Computed values

Task: estimate the r2SCAN+rVV10 result for Y8B9F8 (Amm2).
Answer: volume 13.3 Å³ per atom

Q: What does DFT-r2SCAN give for AgLaTe2 (No. 113)?
A: The volume is 33.8 Å³ per atom.